First-principles data

Task: estimate the PET-MAD-S 1.6+D3(BJ) (machine-learned potential) result for Ne (Fm$\bar{3}$m).
Answer: cell volume per atom 17 Å^3/atom